Calculated properties

Crystal; Space group; System; Method; Remark; Result
AcPt3; Pm-3m; (221) surface, slab: large; DFT (r2SCAN); -; E_ad of H using r²SCAN -0.62 eV
rhombohedral Sc16Ge15VO56; R-3m; -; DFT (r2SCAN); -; computed energy gap 1.25 eV
tetragonal In2GeS; I-42d; -; r2SCAN+rVV10; -; incompressibility 54 GPa
Zn2FeTi2AsP6O24; R3; -; r2SCAN+U; -; "computed minimum vertical gap between the valence and conduction bands 2.26 eV; bandgap calculated with spin–orbit coupling (SOC) 2.21 eV"
tetragonal TaAgN2; I-42d; -; DFT (r2SCAN); -; "density 8.84 g/cm^3; E_hull (compound itself excluded from the hull) 294 meV per atom; atomisation energy per atom 5.66 eV atom⁻¹"
TiAl2; Cmmm; -; DFT (r2SCAN); -; formation energy -0.47 eV atom⁻¹
monoclinic Zn3Se2S; Cc; -; r2SCAN+rVV10; -; cell volume per atom 21.4 Å³/atom
hexagonal Mg3BN3; -; -; a learned potential, on slabs that it relaxed and DFT didn't; -; "mean surface energy γ of the equilibrium morphology (slabs relaxed by ML force field, not by DFT) 1.41 J/m²; relative area of the predominant {hkl} family on the equilibrium crystal shape (ECS), from MLIP-optimized slabs without DFT reoptimization 53 %; equilibrium morphology flatness from MLFF-optimised slabs without DFT re-optimisation 1; equilibrium morphology elongation (slabs optimised with an ML potential, not with DFT) 1.884; equilibrium morphology sphericity (slabs optimised by ML potential, not by DFT) 0.90"
cubic BiAuSr2; Fm-3m; -; DFT (r2SCAN); -; magnetic moment 0.00 μ_B/atom
rhombohedral Ga4HgAs4Se; R3m; -; TASK; -; computed energy gap 1.10 eV
tetragonal Al2AuBaGe; I4mm; -; DFT (r2SCAN); -; "density 6.81 g/cm^3; E_hull (compound itself excluded from the hull) -13 meV per atom; atomisation energy per atom 3.91 eV atom⁻¹; N(E_F) 0.28 per eV per atom"
BaTb2MgO5; Immm; -; hybrid DFT (HSE06); 4f levels left out; computed energy gap 4.42 eV